DFT results

formula; symmetry; system; theory; result
rhombohedral Cr3GaN; R-3m, rhombohedral; Hg-for-Ga substitution, 1 out of 7; DFT (LDA); density of electronic states g(E) within roughly 0.4 eV on either side of the Fermi level 1.124 states/eV per atom
trigonal Ag2Cu2Al; P3m1, trigonal; neutral Al antisite on the Cu site (site 2 of 4), supercell size: 40 atoms, reference: pure elements; DFT-PBEsol; defect formation enthalpy ΔHf -0.30 eV